DFT results

Q: What does r2SCAN+rVV10 give for cubic lithium iodide?
A: The calculated VBM–CBM gap is 4.98 eV.
Experiment gives it a band gap of 5.9 eV.

Task: estimate the r2SCAN0 result for BiAgF$_{4}$ (P4/mmm, #123).
Answer: calculated VBM–CBM gap 4.95 eV

Task: estimate the r2SCANh result for Mg12Zn3TcTe16 (I-43m).
Answer: calculated VBM–CBM gap 2.53 eV

Q: What does hybrid DFT (HSE06) give for KIr4GaAl2Ge (P4/nmm)?
A: The calculated VBM–CBM gap is 0.00 eV.

Task: estimate the hybrid DFT (HSE06) result for Li2Sn2Te3 (P-3m1).
Answer: calculated VBM–CBM gap 1.05 eV

Task: estimate the r2SCAN-L result for Be$_{17}$Nb$_{2}$ (R-3m, #166).
Answer: calculated VBM–CBM gap 0.00 eV
In experiments on it, the band gap is 0 eV (rhombohedral, a metal, no gap).

Task: estimate the hybrid DFT (HSE06) result for molybdenum disulfide (P-62c, #190).
Answer: calculated VBM–CBM gap 1.72 eV

Task: estimate the an optimally tuned hybrid with spin-orbit coupling result for Ca6Cd2As2S5 (R-3m).
Answer: calculated VBM–CBM gap 1.77 eV